crystal & symmetry & system & theory & remark & result \\
\hline
La9Ru4In5 & I4/mmm & Mg substituting for In (8-fold site), 1 in 10 & hybrid DFT (HSE06) & - & substitution energy E$_{sub}$ 1.22 eV \\
CaRh$_2$P$_2$ & I4/mmm, No. 139 & Au-on-Rh substitution, 1 in every 10 substituted & DFT (LDA) & doubtful: it includes the strain energy of another functional's geometry & substitution energy E$_{sub}$ 1.90 eV \\
Ta3Mo5 & I4/mmm & - & EAM (force field) & - & Voigt–Reuss–Hill shear modulus 97.82 GPa; aggregate Young's modulus Y (VRH) 258.1 GPa; C11 372.0 GPa; C12 165.2 GPa; C13 177.8 GPa; C33 355.6 GPa \\
K$_3$H$_2$F & Immm, No. 71 & Se-on-F substitution, 1 in every 5 substituted & DFT (r2SCAN) & - & net magnetic moment of the simulation cell (spin only) 1 Bohr magnetons; maximum spin magnetic moment on a single atom 0.652 Bohr magnetons \\